Simulation summary

Calculations on hexagonal UIrAl [P$\bar{6}$2m, No. 189] with r2SCAN yield a mean U Bader volume of 19.8 Å3, a mean Ir Bader volume of 28.8 Å3 and a mean Al Bader volume of 8.3 Å3. With r2SCAN, we obtain for monoclinic CoRh$_{6}$Pt [C2/m, No. 12] a mean Co Bader volume of 10.2 Å3, a mean Rh Bader volume of 13.9 Å3 and a mean Pt Bader volume of 15.8 Å3. Calculations on Au6InSb [P4/mmm] with r2SCAN yield a mean Au Bader volume of 19.5 Å3, a mean In Bader volume of 15.2 Å3 and a mean Sb Bader volume of 19.9 Å3. Calculations on orthorhombic CrRh$_{2}$Pt$_{3}$ [Fddd, No. 70] with r2SCAN yield a mean Cr Bader volume of 9.6 Å3, a mean Rh Bader volume of 14.0 Å3 and a mean Pt Bader volume of 16.4 Å3. Calculations on orthorhombic SrPtIn$_{4}$ [Pmma, No. 51] with r2SCAN yield a mean Sr Bader volume of 20.6 Å3, a mean Pt Bader volume of 25.8 Å3 and a mean In Bader volume of 25.6 Å3. With r2SCAN+U, we obtain for trigonal LaFeIrO$_{6}$ [P312, No. 149] a mean La Bader volume of 19.2 Å3, a mean Fe Bader volume of 7.5 Å3, a mean Ir Bader volume of 10.6 Å3 and a mean O Bader volume of 13.8 Å3. Calculations on La2Pt4AuGa3 [P-4m2] with r2SCAN yield a mean La Bader volume of 20.8 Å3, a mean Pt Bader volume of 23.1 Å3, a mean Au Bader volume of 21.7 Å3 and a mean Ga Bader volume of 14.0 Å3. With r2SCAN+U, we obtain for trigonal CsFeCr$_{2}$O$_{8}$ [P$\bar{3}$, No. 147] a mean Cs Bader volume of 34.4 Å3, a mean Fe Bader volume of 7.4 Å3, a mean Cr Bader volume of 7.4 Å3 and a mean O Bader volume of 16.8 Å3. Calculations on C18H24CdN10O6 [P-1] with r2SCAN+rVV10 yield a mean Cd Bader volume of 15.0 Å3, a mean C Bader volume of 9.4 Å3, a mean O Bader volume of 15.0 Å3, a mean N Bader volume of 10.8 Å3 and a mean H Bader volume of 5.7 Å3. Calculations on orthorhombic TlHgSbTe$_{3}$ [Cmc2$_{1}$, No. 36] with r2SCAN+rVV10 yield a mean Tl Bader volume of 30.8 Å3, a mean Hg Bader volume of 24.8 Å3, a mean Sb Bader volume of 25.2 Å3 and a mean Te Bader volume of 37.2 Å3. With r2SCAN, we obtain for NASICON-type KSn$_{2}$(PO$_{4}$)$_{3}$ a mean K Bader volume of 19.7 Å3, a mean Sn Bader volume of 9.5 Å3, a mean P Bader volume of 2.7 Å3 and a mean O Bader volume of 16.0 Å3. With r2SCAN, we obtain for hexagonal Hf$_{3}$Ti$_{3}$CoTe$_{2}$ [P$\bar{6}$2m, No. 189] a mean Hf Bader volume of 17.8 Å3, a mean Ti Bader volume of 12.4 Å3, a mean Co Bader volume of 20.8 Å3 and a mean Te Bader volume of 28.6 Å3.